DFT results

At the LDA on r2SCAN+rVV10 geometries level, a freestanding (101)-oriented tetragonal Hf₀.₅Zr₀.₅O₂ (P42/nmc) thin film with a thickness of 3 cation layers (indices based on a 3.6 × 3.6 × 5.2 Å unit cell, alternating Hf/Zr layers, 4 substitution(s) of 2 F for one O per 45 Å² on each side) (remark: not checked against measurements; it may have no barrier to the lower form; only metastable) shows a surface energy γ (mean of both faces, relative to the crystal and free HF and H2O at 0 K) of -0.85 J m-2, an energy above the monoclinic bulk (space group P21/c), with HF and H₂O referenced to the free molecules at 0 K of -315.7 meV per cation and an absolute difference in E_vac between the top and bottom surfaces of 0.05 eV.
At the r2SCAN+rVV10 level, a suspended 8-cation-layer-thick membrane cut parallel to the (100) plane of polar orthorhombic HfO₂ (Pmn2_1) (indexed in a 3.4 × 5.1 × 3.8 Å basis, double-sided H₂O adsorption, 3 per side per 39 Å² cell) (remark: this method missed its lab check) shows a surface energy γ (mean of both faces, relative to the crystal and free H2O at 0 K) of -0.05 J m-2 and an E_ads per H₂O on the clean slab (negative if exothermic) of -1.817 eV.
At the one-shot HSE06 on r2SCAN+rVV10 orbitals and geometries level, a free-standing rutile (P42/mnm) GeO₂(110) slab with 6 cation layers (2×1 surface cell, no adsorbates) (remark: not checked against measurements) shows a surface energy γ (mean of both faces) of 1.05 J m-2 and an energy relative to bulk rutile (P42/mnm) of 195.4 meV per cation.